First-principles data

Task: estimate the LAK result for ordered Al0.75In0.25Te in I-42m (remark: doubtful: it includes the strain energy of another functional's geometry).
Answer: ΔE_mix vs. I4/mcm InTe and I4/mcm AlTe 125.7 meV/atom